- SrSiV2O8 in P-3, No. 147, neutral O vacancy defect (3-fold site), 36-atom supercell: GGA-PBEsol total magnetic moment per cell 2 μB